Computed values

Q: What does MACE-MPA-0 (machine-learned potential) give for Sr3CuFe2O6 [P4/mmm]?
A: The G<sub>Hill</sub> is 53.67 GPa, the aggregate Young's modulus Y (VRH) is 135.0 GPa, the C<sub>11</sub> is 200.2 GPa, the C<sub>12</sub> is 103.4 GPa, the C<sub>13</sub> is 31.47 GPa and the C<sub>33</sub> is 140.3 GPa.

Experimentally, unstrained GaAs (cubic, F-43m) has a bulk modulus of 75 GPa.
Task: estimate the GFN1-xTB (tight binding) result for GaAs (gallium arsenide) [Fm-3m, No. 225] (with the lattice vectors of InAs).
Answer: bulk modulus K 70 GPa

Q: What does TPSS give for Na<sub>5</sub>In<sub>3</sub>O<sub>4</sub> [Pmm2, No. 25] (remark: doubtful: it includes the strain energy of another functional's geometry)?
A: The E<sub>form</sub> is -1.01 eV atom⁻¹.

Task: estimate the HSE06@PBE result for Ga<sub>3</sub>PAs<sub>2</sub> [Cm, No. 8] (uniaxially strained by +2% along [010], zero transverse strain).
Answer: calculated band gap 1.13 eV